Computed values

Compound & Symmetry & System & Method & Remark & Result \\
\hline
MgMn$_{2}$O$_{4}$ & #88 & - & DFT-LDA & not the ground state & maximum spin magnetic moment on a single atom 3.859 μ_B \\
CoPtAl2 & P2/m & - & DFT (PBEsol) & - & formation enthalpy -0.77 eV atom⁻¹ \\
YInO$_{3}$ & #155 & - & DFT (PBEsol) & - & Hill shear modulus 59.53 GPa; E$_{VRH}$ 158.5 GPa; single-crystal elastic constant C11 261.1 GPa; single-crystal elastic constant C12 137.6 GPa; single-crystal elastic constant C13 110.6 GPa \\
YLuTa$_{2}$O$_{8}$ & #5 & +2% uniaxial strain along [010] & DFT (PBEsol) & - & average electron effective mass 1.43 m₀ \\
Mn4N & Pm-3m & +2.4% biaxial strain in the (111) plane, other dimensions held & DFT (PBE) & doubtful: it includes the strain energy of another functional's geometry & strain energy -15.69 meV/atom \\
SrPbSe2 & R-3m & - & DFT (PBEsol) & without LO-TO splitting & maximum zone-center phonon frequency (no LO-TO splitting) 146 cm^-1 \\
FeCo$_{2}$O$_{4}$ & #227 & - & DFT (PBE) & - & computed band gap 0.00 eV \\
YScN$_{2}$ & #123 & - & PET-OMat-S (machine-learned potential) & without LO-TO splitting & maximum zone-center phonon frequency (no LO-TO splitting) 508 cm^-1 \\
ZnGeN$_{2}$ & #187 & on the lattice of ZnSiN2 & LDA (VWN) & - & average DOS within approximately ±0.2 eV of the Fermi level 0.277 states/eV per atom; avg. Fermi velocity v$_{F}$ 4.416 10⁵ m/s \\
3C-GeC & - & -0.75% biaxial strain in the (110) plane & DFT (PBEsol) & - & ρ$_{calc}$ 5.988 g/cc; nearest-neighbor distance averaged over all atoms 1.964 angstrom; shortest bond length from Ge to its first coordination sphere 1.964 angstrom; maximum first-shell bond length around germanium 1.972 angstrom; ε$_{⊥}$ (normal to the (110) plane) 0.268 % \\
Al4Sb2AsP & P-42m & - & DFT-LDA & - & hole conductivity effective mass (directional harmonic mean) 0.187 m₀ \\
Ta$_{2}$WMoS$_{8}$ & #8 & +1.6% biaxial strain in the (001) plane & PBE+D3(BJ) & - & computed band gap 0.00 eV \\